DFT results

Si(001)-(2×1):H with non-rebonded SB steps, reaction Si3H8(g) + H* → Si2H5* + SiH4(g) (exchange with a surface group; the molecule's Si atom gives one of its own H atoms to the leaving group, and takes the surface's) at a surface Si atom at a step's edge, 4.73 nm² slab cell
functional: r2SCAN+rVV10
lower bound on the transition state's imaginary frequency: 88 cm-1

substitutional nitrogen impurity (N_O) in an amorphous oxide of In and Ga in the atomic ratio 2:1, on a fourfold O site with Ga (1.92, 1.93 Å) and In (2.12, 2.17 Å) neighbors in the pristine host, Fermi energy at the conduction band edge, with respect to ½N₂ and ½O₂
functional: HSE06 hybrid DFT
remark: a learned potential made the glass; not checked against measurements, and a related check on crystals missed; a single hole may be bound too weakly; one site in one model
formation energy (charge 0): 5.15 eV

zincblende Si₀.₅Ge₀.₅, Mn on the Si site, ordered alloy, lowest-energy configuration for each charge state
functional: DD-r2SCAN
remark: not checked against measurements
transition level above valence band (0/-1): 0.41 eV
pressure coefficient of the transition level's height above the valence band (0/-1): 4 meV/GPa
pressure coefficient of the transition level's depth below the conduction band (0/-1): -21 meV/GPa

extra Cu atom in ordinary-density amorphous SiO₂ built by bond switching, averaged over the lowest-energy site in each cell
functional: DD-PBE0 on r2SCAN geometries
remark: not checked against measurements; the glass is a bond-switching model
transition level above valence band (+2/+1): 3.44 eV
transition level above valence band (+1/-1): 7.41 eV

otherwise H-covered Si(001)-2×1, with one P atom in the nearest like top site that isn't bonded to the site, reaction SiH2Cl2(g) → SiH2Cl* + Cl* (dissociative adsorption) at the two atoms of one dimer (bare Si and bare Si), no H on P, 2.36 nm² cell
functional: transition-state theory on r2SCAN+rVV10
remark: this method missed its lab check on barriers
log10 of the rate of crossing the barrier in s⁻¹ (from the gas at 1 Torr, per free site, 400 °C): 3.2
log10 of the rate of crossing the barrier in s⁻¹ (from the gas at 1 Torr, per free site, 600 °C): 2.8
log10 of the rate of crossing the barrier in s⁻¹ (from the gas at 1 Torr, per free site, 800 °C): 2.6
log10 of the rate of crossing the barrier in s⁻¹ (from the gas at 1 Torr, per free site, 1000 °C): 2.5
log10 of the rate constant of crossing the barrier in s⁻¹ (from the adsorbed state, 400 °C): 11.4
log10 of the rate constant of crossing the barrier in s⁻¹ (from the adsorbed state, 600 °C): 11.5

Mo(NH3)(CO)6 adsorbed on Mo/N-terminated β-Mo2N(001)
functional: rev-vdW-DF2
shortest bond from adsorbate Mo to surface Mo: 2.98 Å
shortest bond from adsorbate C to surface N: 1.45 Å
shortest bond from adsorbate C to surface Mo: 2.10 Å
shortest bond from adsorbate O to surface Mo: 2.12 Å
longest Mo-C bond length within the adsorbate: 2.41 Å
longest C-O bond length within the adsorbate: 1.37 Å

amorphous In-Ga-O with In:Ga = 1:2, Ga atom (neighbours O at 1.79, 1.80, 1.93 and 1.96 Å; nearest metal Ga at 3.05 Å; 2.15 Å from the defect) at an O vacancy (charge +2; the missing O was bonded to 1 In and 2 Ga; nearest metals In at 1.9 Å, Ga at 2.0 Å, Ga at 2.1 Å, In at 3.3 Å and In at 3.4 Å)
functional: HSE06 ΔSCF on r2SCAN geometries
remark: not checked against measurements; a learned potential made the glass; includes a lasting rearrangement of the glass; without the cell's charged background, about 0.2 eV higher per unit of positive charge
core-level Ga 2p binding-energy shift (relative to its element's mean in the defect-free film): 0.32 eV

S at the coincidence interface of Rh(111) with TiN(001), one solute atom per 1.00 nm², matched at 16:11 surface cells, rotated by 4.3°, TiN strained by 2.4% and -0.8%
functional: RPBE
remark: not checked against measurements; an idealized interface, with no sites tried inside the TiN
segregation energy from a substitutional site in bulk Rh (negative if bound) (most stable site): -1.13 eV

amorphous SiO2 with 4.1 OH per nm², reaction [C2F3O2]* + Ru(tmm)(CO)3 → [C2F3O2]Ru(tmm)(CO)2* + CO (Ru(tmm)(CO)3 = tricarbonyl(trimethylenemethane)ruthenium) at a full inhibitor layer of CF3COOH (bound by CF3COOH + OH* → C2O2F3* + H2O; 3.4 per nm²), less one molecule per cell,, 1.45 nm² cell, gas at 10 Pa
functional: transition-state theory on ωB97M-V//r2SCAN+rVV10
remark: not checked against measurements; an unconfirmed saddle; one patch of a glass that a learned potential made; the slab has a lower form; with estimated vibrations
Arrhenius activation energy of the reaction from the adsorbed state (250 °C): 1.55 eV
log10 of the rate constant of the reaction from the adsorbed state in s⁻¹ (250 °C): -3.0
log10 of the reverse rate constant in s⁻¹ (250 °C): 11.3
log10 of the reaction probability per collision (250 °C): -15.2

aqueous [SnCl₆]²⁻ ion, octahedral, S = 0
functional: B3LYP-D4/C-PCM with no outer waters
bond length from Sn to Cl: 2.492 Å

the reaction Zn(C2H5)* + H* → Zn* + C2H6* on Ru(0001)
functional: r2SCAN+rVV10//rev-vdW-DF2
remark: this method puts whole depositions too far uphill
reaction energy (each species adsorbed separately): -0.02 eV

Li₂AgSn (F-43m)
functional: r2SCAN + Boltzmann transport
remark: this method missed its lab check
electron mean free path at 295 K, as ρλ over the phonon-limited resistivity: 13.5 nm
current-weighted electron mean free path at 295 K: 14.3 nm